{"formula": "ZnAgF3", "sg": "Pm-3m, no. 221", "xc": "r2SCAN+rVV10", "computed electronic band gap [eV]": 1.94}
{"formula": "InYF6", "sg": "R-3, no. 148", "xc": "r2SCAN+rVV10", "electron effective mass for density of states calculations [m_e]": 0.63, "minimum directional electron effective mass [m_e]": 0.62, "m*e along the heaviest axis [m_e]": 0.65, "CB to CB+1 separation ΔE at the CBM k-point [eV]": 2.84, "valence-band DOS effective mass [m_e]": 24.55, "mh* along the lightest direction [m_e]": 10.05}
{"formula": "L21 InZrPd2", "xc": "r2SCAN", "magnetization M [μB/atom]": 0.00}
{"formula": "Ra2CuO2I", "sg": "R-3m", "case": "(10-14) surface", "xc": "r2SCAN+rVV10", "surface energy [J/m^2]": 0.42}